Calculated properties

- orthorhombic ordered W0.25Mo0.75Se0.5Te1.5 (space group #44), As at the Se position, 1/4 substitution: PET-OMat-S (machine-learned potential) (remark: doubtful: it includes the strain energy of another functional's geometry) energy of substitution 1.1 eV
- ScSbSeTe2, Pb at the Sb position in a sheet, 1/7 substitution: PET-OMat-S (machine-learned potential) energy of substitution -0.9 eV